We ran RPBE//rev-vdW-DF2 on the reaction CH3OH* → CH3O* + H* on Mo(110) precovered with 8.9 Cl per nm² (1.12 nm² cell) (remark: not checked against measurements; the layer rearranges into a higher form than its reference, and a lower one may exist) and found that its reaction energy (each species adsorbed separately) is 0.36 eV.
When the ligand transfer F* + AlCl(CH3)2 → Cl* + AlF(CH3)2, which hands Cl to a top Hf atom (originally bonded to 5 F and 3 O; already with 1 Cl in place of as many F) on surface-fluorinated monoclinic HfO₂(1̄11) (F coverage: 18.3 atoms/nm²) (A = 1.31 nm² per surface cell) is calculated with HSE06-D3(BJ)//r2SCAN+rVV10 (remark: not checked against measurements; the ligand ends on another atom; the starting surface has a lower form; the surface is metastable, as it has a lower form), the reaction energy (from the most strongly bound state found to the separated products) is 2.03 eV.
We ran r2SCAN+rVV10 on the reaction P-O + H2S → P-SH + H-O of one molecule with one P-O bond in Si₃₂P₄O₇₄ model of phosphosilicate glass with one phosphorus atom per eight silicon atoms (one representative site, d(P–O) = 1.58 Å, ∠P–O–P = 132°, attacked P bound to 4 O, leaving O to 2 P) (remark: this method missed its lab check on reaction energies; the glass is a bond-switching model) and found that its reaction energy (from the free gas and the empty glass, negative if favourable) is 1.26 eV.
We ran rev-vdW-DF2 on cleavage of hydrogen from surface-bound CH₃N(CH₃)CH₂CH₂NCH₃, with CH₃N(CH₃)CH₂CH₂NCH₂ and H both staying adsorbed, on NiAl(100) terminated by aluminum (remark: not checked against measurements) and found that its reaction energy (each species adsorbed separately) is -0.43 eV.
We ran rev-vdW-DF2 on the reaction Cu(P(CH3)3)(acac)* + H* → Cu(P(CH3)3)* + Hacac* on Al/Cu-terminated η2-CuAl(001) (axes b < c < a) (Hacac: acetylacetone (enol), acac: acetylacetonate) (remark: this method puts whole depositions too far uphill) and found that its reaction energy (each species adsorbed separately) is -0.44 eV.
We ran rev-vdW-DF2 on amidinate ligand loss from Al(N(CH₃)₂)(Me-amd)* to give Al(N(CH₃)₂)* and Me-amd* on Al/Ru-terminated RuAl(110) (Me-amd: N,N'-dimethylacetamidinate) (remark: this method puts whole depositions too far uphill) and found that its reaction energy (each species adsorbed separately) is 0.34 eV.
When the reaction Si-O + HBr → Si-Br + H-O of one molecule with one Si-O bond in BPSG (Si₂₈B₆P₄O₇₅ model, Si:B:P = 14:3:2) (for one 1.62 Å Si–O bond chosen for its low-energy transition state, attacked Si coordinated by 4 O, leaving O by 2 Si, Si–O–Si angle 137°) is calculated with rev-vdW-DF2 on r2SCAN+rVV10 geometries (remark: the same calculation in r2SCAN+rVV10 missed its lab check on reaction energies; the glass is a bond-switching model), the reaction energy (from the free gas and the empty glass, negative if favourable) is 0.74 eV.
When the reaction W-O + H2 → W-H + H-O of one molecule with one W-O bond in glassy WO₃ (minimum encountered when sampling such bonds) is calculated with rev-vdW-DF2 on r2SCAN+rVV10 geometries (remark: the same calculation in r2SCAN+rVV10 missed its lab check on reaction energies; a learned potential made the glass; its cells are open ones, with large voids; the search is unsure in glasses with a metal; reducing the cations instead may be far more favourable; the attacked bond doesn't fully break), the reaction energy (from the free gas and the empty glass, negative if favourable) is -0.23 eV.
When the reaction SiH2Cl2* → SiHCl2* + H* on Si-terminated IrSi(011) (axes b < a < c) precovered with 4.4 PF3 per nm² (1.57 nm² cell) is calculated with r2SCAN+rVV10//rev-vdW-DF2 (remark: not checked against measurements), the reaction energy (each species adsorbed separately) is -0.62 eV.
When the ligand transfer F* + SnCl4 → Cl* + SnFCl3, which hands Cl to a top Zr atom (originally bonded to 5 F and 3 O) on surface-fluorinated monoclinic ZrO₂(1̄11) (F coverage: 18.0 atoms/nm²) (A = 1.33 nm² per surface cell) is calculated with r2SCAN+rVV10 (remark: not checked against measurements; the ligand ends on another atom; the starting site has a lower form; the surface is metastable, as it has a lower form), the reaction energy (from the separated reactants to the separated products) is 0.66 eV and the desorption energy of the gaseous product is 0.72 eV.
We ran r2SCAN+rVV10 on the etch step (*N)2(*NH)SiF + HF(g) + NH3(g) → (*N)(*NH)SiF2 + *NH + NH3(g) (HF breaking the Si-N back bond (to *N), with NH3 as the proton's relay) on amorphous Si3N4 with 4.3 NH2 and 4.3 NH per nm² (at the Si that starts bonded to F at 1.61, N at 1.70, N at 1.78 and N at 1.82 Å, whose 1.78 Å bond breaks, 1.16 nm² cell) (remark: not checked against measurements; its edge-sharing tetrahedra may be unusually reactive; one patch of a glass that a learned potential made; one site of one small amorphous model; other bonds change too; the surface is metastable, as it has a lower form) and found that its reaction energy (from the separated reactants to the separated products) is -1.39 eV and its reaction energy (from the separated reactants to the adsorbed products, before desorption) is -1.65 eV.
When the SiH₂I₂* → SiH₂I* + I* step on Si-terminated TaSi₂(101̄2) at a CH₃ precoverage of 7.9 nm⁻² (lateral cell area: 1.53 nm²) is calculated with optB88-vdW//rev-vdW-DF2 (remark: not checked against measurements; the surface itself rearranges; an adsorbed state may be short-lived; it may split as it lands; the layer rearranges into a higher form than its reference, and a lower one may exist; the layer has a lower arrangement that the search missed), the reaction energy (each species adsorbed separately) is -0.32 eV.